* hydroxylated α-Al2O3(0001), with 15.3 bridging OH per nm², Ga atom (bonded to 3 N, and to O of the surface) of intact adsorbed Ga(NMe2)3, coverage 0.73 per nm²: r2SCAN ΔSCF on r2SCAN+rVV10 geometries (remark: its lab check passed, but had no case like this; its calibration, in a metal, may not carry over) core-level Ga 2p3/2 binding energy (from the vacuum level of the adsorbate-free surface, calibrated to one measured line) 1121.57 eV
* a-InGaZnO4 functionalized with OH at 6.9 groups/nm², surface Ga atom (bonded to 4 O, and to N of the adsorbate; 1.0 Å below the adsorbate-free surface's top heavy atom) beside the adsorbed product of the step O-Zr(NMe2)3* + H2O → O-Zr(NMe2)2(OH)* + HNMe2 (earlier: Zr(NMe2)4 binds at O-H and loses NMe2 as HNMe2), areal coverage of 0.86 per square nanometer: r2SCAN ΔSCF on r2SCAN+rVV10 geometries (remark: its lab check passed, but had no case like this; one small patch, and a learned potential made the glass; the surface is metastable, as it has a lower form; its calibration, in a metal, may not carry over; the product may have lower forms) core-level Ga 2p3/2 binding energy (from the vacuum level of the adsorbate-free surface, calibrated to one measured line) 1121.78 eV